Calculated properties

PBEsol gives the point defect V<sub>Cu</sub><sup>0</sup> (site 3 of 3) in Al<sub>6</sub>Cu<sub>3</sub>Ni (P3m1) (30-atom cell) a density of states within about 0.4 eV of the Fermi level of 0.248 states/eV per atom.
vdW-DF-cx predicts that Rh3Cu4 (I4/mmm) has a density of states within about 0.4 eV of the Fermi level of 1.004 states/eV per atom.
rev-vdW-DF2 gives the point defect Zr<sub>Ta</sub> in PdPt<sub>2</sub>Ta (Pmmn) (1 in 8) a density of states within about 0.4 eV of the Fermi level of 0.475 states/eV per atom.
LDA predicts that the point defect V<sub>Bi</sub><sup>0</sup> (site 2 of 2) in Bi<sub>4</sub>SbY<sub>5</sub> (Immm) (30-atom cell) has a density of states within about 0.4 eV of the Fermi level of 0.270 states/eV per atom.
r2SCAN+rVV10 predicts that the point defect Cd<sub>Mn</sub> in Cu3Au-type MnNi<sub>3</sub> (1 in 8) has a density of states within about 0.4 eV of the Fermi level of 0.697 states/eV per atom, a spin polarisation near the Fermi level of -28.73 %, a net spin moment of the cell of 39.6 μB and a largest spin moment on one atom of 3.602 μB.
vdW-DF-C09 predicts that the point defect Ag<sub>Ru</sub> in hcp Ru (P6<sub>3</sub>/mmc) (2.78% Ag) has a density of states within about 0.4 eV of the Fermi level of 0.810 states/eV per atom.
HSE06 predicts that the point defect Ca<sub>Sr</sub> (12-fold site) in Sn<sub>2</sub>Sr<sub>3</sub>Zn<sub>2</sub> (C2/m) (1 in 15) has a density of states within about 0.4 eV of the Fermi level of 0.344 states/eV per atom.
LAK gives Ru<sub>12</sub>W (Im-3) a density of states within about 0.4 eV of the Fermi level of 1.075 states/eV per atom.
r2SCAN+rVV10 predicts that Al<sub>2</sub>Ir<sub>2</sub>Mn<sub>2</sub>TaV (P-4m2) has a density of states within about 0.4 eV of the Fermi level of 0.160 states/eV per atom.
LAK gives NbS<sub>3</sub>SeSn (Pm) a density of states within about 0.4 eV of the Fermi level of 0.365 states/eV per atom.
r2SCAN predicts that the point defect V<sub>In</sub><sup>0</sup> (next to 9 Ag and 3 In) in Ag<sub>5</sub>In<sub>4</sub> (P-1) (36-atom cell) has a density of states within about 0.4 eV of the Fermi level of 0.320 states/eV per atom.
HSE06 predicts that the point defect Br<sub>Te</sub> in Hf<sub>6</sub>NiTe<sub>2</sub> (P31m) (1 in 6) has a density of states within about 0.4 eV of the Fermi level of 0.517 states/eV per atom.
r2SCAN gives the point defect V<sub>Pd</sub><sup>0</sup> (site 1 of 3) in Fe<sub>4</sub>Pd<sub>3</sub>Pt (Cmmm) (32-atom cell) a density of states within about 0.4 eV of the Fermi level of 0.660 states/eV per atom, a spin polarisation near the Fermi level of -61.39 %, a net spin moment of the cell of 56.11 μB and a largest spin moment on one atom of 3.303 μB.
r2SCAN predicts that the point defect B<sub>Ge</sub><sup>0</sup> in BGe<sub>2</sub>Ir<sub>3</sub>Sc<sub>3</sub> (P31m) (27-atom cell) has a density of states within about 0.4 eV of the Fermi level of 0.312 states/eV per atom.
TM gives As substituting for N in Ti4BN2 (Cmcm) (1 in 12) a density of states within about 0.4 eV of the Fermi level of 0.489 states/eV per atom.
SOGGA predicts that CaCu<sub>4</sub>In<sub>8</sub> (C2/m) has a density of states within about 0.4 eV of the Fermi level of 0.340 states/eV per atom.
HSE06 gives the point defect Ag<sub>Ru</sub> in Ge<sub>2</sub>LaMgRu<sub>2</sub> (P4mm) (1 in 8) a density of states within about 0.4 eV of the Fermi level of 0.353 states/eV per atom.
LDA gives AlLa<sub>2</sub>Ru<sub>2</sub> (C2/c) a density of states within about 0.4 eV of the Fermi level of 0.611 states/eV per atom.
PBEsol predicts that BaGaPd (P2<sub>1</sub>3) has a density of states within about 0.4 eV of the Fermi level of 0.681 states/eV per atom, a shear modulus (Hill average) of 9.33 GPa, a Young's modulus (Hill average) of 26.34 GPa, an elastic constant C11 of 60.41 GPa, an elastic constant C12 of 44.23 GPa and an elastic constant C44 of 10.26 GPa.
r2SCAN gives Cu<sub>8</sub>Mg<sub>3</sub>Sr (P3m1) a density of states within about 0.4 eV of the Fermi level of 0.336 states/eV per atom.
AM05 predicts that Au substituting for Rh in Y2IrRh (P4/mmm) (1 in 8) has a density of states within about 0.4 eV of the Fermi level of 0.458 states/eV per atom.
HSE06 predicts that a neutral Si vacancy in TiNbSi2As2 (P4mm) (24-atom cell) has a density of states within about 0.4 eV of the Fermi level of 0.291 states/eV per atom.
optB88-vdW predicts that the point defect C<sub>i</sub><sup>0</sup> in N<sub>4</sub>YZr<sub>3</sub> (Pm-3m) (32-atom cell) has a density of states within about 0.4 eV of the Fermi level of 0.262 states/eV per atom.
HSE06 predicts that Ca<sub>3</sub>Ge<sub>4</sub>Ir<sub>2</sub> (C2/m) has a density of states within about 0.4 eV of the Fermi level of 0.333 states/eV per atom.
TM predicts that HfRe3S4Te4 (R3m) has a density of states within about 0.4 eV of the Fermi level of 0.451 states/eV per atom.
r2SCAN+SOC predicts that GaPd<sub>5</sub>Y (P4/mmm) has a density of states within about 0.4 eV of the Fermi level of 0.363 states/eV per atom.
r2SCAN predicts that the point defect Ge<sub>Bi</sub> in AmBi (R-3m) (1 in 14) has a density of states within about 0.4 eV of the Fermi level of 1.807 states/eV per atom, a net spin moment of the cell of 0.000 μB and a largest spin moment on one atom of 6.569 μB.
BEEF-vdW predicts that a neutral Ge-on-Al antisite in Y3IrAl3SnGe (P3) (27-atom cell) has a density of states within about 0.4 eV of the Fermi level of 0.351 states/eV per atom.
OFR2 gives Ir<sub>3</sub>Mn (I4/mmm) a density of states within about 0.4 eV of the Fermi level of 0.902 states/eV per atom and a largest spin moment on one atom of 3.068 μB.
PBEsol gives the point defect Au<sub>i</sub><sup>0</sup> in Au<sub>3</sub>Zr (Pmmn) (32-atom cell) a density of states within about 0.4 eV of the Fermi level of 0.400 states/eV per atom.
r2SCAN-L gives the point defect Hf<sub>Yb</sub> in ClH<sub>2</sub>O<sub>2</sub>Yb (P2<sub>1</sub>/m) (25% Hf) a density of states within about 0.4 eV of the Fermi level of 0.155 states/eV per atom.
HISS gives the point defect Mn<sub>Ru</sub> (5-fold site) in LaRu<sub>2</sub>Sb<sub>2</sub> (Cmme) (1 in 12) a density of states within about 0.4 eV of the Fermi level of 0.393 states/eV per atom, a spin polarisation near the Fermi level of -3.38 %, a net spin moment of the cell of 4.343 μB and a largest spin moment on one atom of 4.348 μB.